DFT results

Task: estimate the r2SCAN meta-GGA result for NiRh$_{2}$Pt in P4/mmm, tetragonal.
Answer: volume-specific absorption cross-section σ$_{abs}$/V of a small sphere in H₂O (400–700 nm) 8.6 μm²/μm³ and volume-specific absorption cross-section σ$_{abs}$/V of a small sphere in H₂O (700–1350 nm) 2.0 μm²/μm³

Q: What does r2SCAN+rVV10 give for Y$_{2}$PoSe$_{2}$ in Immm, orthorhombic?
A: The E$_{f}$ is -1.89 eV atom⁻¹.

Q: What does HSE06 hybrid DFT give for Mg$_{3}$RuPd$_{2}$Sn$_{3}$ in P-62m, hexagonal?
A: The calculated VBM–CBM gap is 0.00 eV.

Q: What does r2SCAN meta-GGA give for Nb$_{2}$VGa$_{2}$ in P4/mbm, tetragonal?
A: The Nb 4d orbital occupancy per atom is 4.4, the band center ε_4d − E$_{F}$ of occupied Nb states is -1.92 eV, the V 3d orbital occupancy per atom is 3.8, the band center ε_3d − E$_{F}$ of occupied V states is -1.18 eV, the Ga 4s orbital occupancy per atom is 1.0 and the band center ε_4s − E$_{F}$ of occupied Ga states is -7.08 eV.

Q: What does HSE06 hybrid DFT give for In3UBr2Cl6 in C2/m?
A: The magnitude of the largest U magnetic moment within atomic spheres is 2.68 μ_B.

Task: estimate the r2SCAN meta-GGA result for Sc$_{2}$TiPd$_{5}$ in Pbam, orthorhombic.
Answer: calculated VBM–CBM gap 0.00 eV

Q: What does r2SCAN meta-GGA give for Sr$_{2}$CuRuO$_{6}$ in I4/m, tetragonal?
A: The shear modulus of elasticity is 66.0 GPa, the elastic modulus (E) is 171 GPa, the Poisson coefficient is 0.29, the mass per unit volume is 6.00 g/cm^3, the modulus of hydrostatic compression is 133 GPa and the A^U is 0.91.

Q: What does r2SCAN + spin-orbit coupling give for Na$_{3}$LiCe$_{3}$S$_{8}$ in R-3m, rhombohedral?
A: The SOC-induced valence-band spin splitting is 0.00 meV, the spin-splitting coefficient α$_{VB}$ is 0.00 eV Å, the conduction-band spin splitting Δ$_{c}$ is 0.00 meV and the SOC-induced spin-splitting parameter α (conduction band) is 0.00 eV Å.

Task: estimate the r2SCAN+rVV10 result for In4SnSe7 in Pc.
Answer: E$_{f}$ -0.62 eV atom⁻¹

Task: estimate the GW (G0W0@r2SCAN) result for Zn$_{2}$TeSe in P-4m2, tetragonal.
Answer: calculated VBM–CBM gap 2.29 eV
In the lab, ZnSe0.5Te0.5 (alloy, F-43m) shows a band gap of 2.12 eV.

Task: estimate the r2SCAN+U result for MgV4O10·4H2O in P-1.
Answer: θ$_{CW}$ 12 K

Task: estimate the r2SCAN meta-GGA result for CaRhSi$_{2}$ in Pnma, orthorhombic.
Answer: average atomic basin volume of calcium from Bader analysis 13.2 Å^3, average atomic basin volume of rhodium from Bader analysis 21.2 Å^3 and average atomic basin volume of silicon from Bader analysis 18.7 Å^3

Task: estimate the r2SCAN meta-GGA result for CaIrGe in Pnma, orthorhombic.
Answer: real part of the dielectric constant at a wavelength of 633 nm 1.9 and optical dielectric constant (imaginary part, 633 nm) 15

Q: What does r2SCAN meta-GGA give for Ba$_{9}$Ge$_{4}$O in I4/m, tetragonal?
A: The energy above the hull (EAH) is 31 meV per atom, the atomization energy per atom is 3.54 eV atom⁻¹ and the mass per unit volume is 5.03 g/cm^3.

Task: estimate the r2SCAN+rVV10 result for Na$_{2}$MgSnBr$_{6}$ in R3, rhombohedral.
Answer: m*$_{DOS}$ (electrons) 2.2 m₀, N$_{C}$ (300 K) 8.4e+19 cm⁻³, CB1–CB2 separation 0.47 eV, hole mass 5.4 m₀, m$_{h}$* (DOS) 11 m₀ and effective valence band density of states (300 K) 9.3e+20 cm⁻³

Task: estimate the r2SCAN meta-GGA result for Rb$_{3}$Na$_{2}$ReO$_{6}$ in C2/m, monoclinic.
Answer: electron effective mass at 7° from the c axis 1.3 m₀, electron mass in a direction 7° away from the perpendicular to the b–c plane 2.4 m₀ and effective mass of electrons along the crystallographic b axis 8.0 m₀